Calculated properties

| compound | system | functional | remark | Ir-C interatomic distance at the TS geometry (min. of 5 bonds broken in the reaction) [angstrom] | longest iridium–carbon distance in the transition state among the 5 such bonds broken in the reaction [angstrom] | lower bound on the imaginary frequency along the reaction coordinate at the transition state [cm⁻¹] | ZPE correction to ETS (reference: separated reactants) [eV] |
|---|---|---|---|---|---|---|---|
| clean Ru(0001) surface | reaction Ir(MeCp)(chd) → Ir(chd)* + MeCp* (Ir(MeCp)(chd) = (1,3-cyclohexadiene)(methylcyclopentadienyl)iridium), A = 1.01 nm² per cell | r2SCAN+rVV10 | crowded by its periodic images | 2.49 | 4.82 | 36 | -0.15 |